tetragonal Ru2Al3 in I4/mmm, No. 139, O interstitial, O at its preferred site, with 3 Al and 1 Ru in its coordination shell; DFT (r2SCAN); O LVM energy (lowest of 3 modes, fixed host) 47 meV; second-lowest of the three local vibrational mode energies of O (host atoms fixed) 54 meV; energy of the highest of the three local vibrational modes of O in a frozen host lattice 90 meV
cubic CoSi in P2_13, No. 198, V_Co–O complex, oxygen with 2 Si and 1 Co in its coordination shell; DFT (r2SCAN); O LVM energy (lowest of 3 modes, fixed host) 56 meV; second-lowest of the three local vibrational mode energies of O (host atoms fixed) 63 meV; energy of the highest of the three local vibrational modes of O in a frozen host lattice 68 meV
trigonal Ni2Al3 in P-3m1, No. 164, O interstitial, most stable site, O next to 4 Al, host Ni displaced off the lattice sites; DFT (r2SCAN); O LVM energy (lowest of 3 modes, fixed host) 31 meV; second-lowest of the three local vibrational mode energies of O (host atoms fixed) 49 meV; energy of the highest of the three local vibrational modes of O in a frozen host lattice 62 meV
cubic Mo in Im-3m, No. 229, interstitial O diffusion, highest saddle point along the three-dimensional migration path, O with 4 Mo in its first coordination shell; DFT (r2SCAN); energy ħω of the lower of the two O modes transverse to the diffusion path (frozen lattice) 78 meV; higher O vibrational frequency ħω normal to the jump path in a rigid host lattice 87 meV
Ni in Fm-3m, O trapped at a vacancy, ferromagnetic, O next to 4 Ni; RPBE; O LVM energy (lowest of 3 modes, fixed host) 33 meV; second-lowest of the three local vibrational mode energies of O (host atoms fixed) 37 meV; energy of the highest of the three local vibrational modes of O in a frozen host lattice 37 meV
cubic RuAl in Pm-3m, No. 221, interstitial O diffusion, highest-energy TS for 3D migration, O coordination: 3 Al + 2 Ru; DFT (r2SCAN); energy ħω of the lower of the two O modes transverse to the diffusion path (frozen lattice) 60 meV; higher O vibrational frequency ħω normal to the jump path in a rigid host lattice 74 meV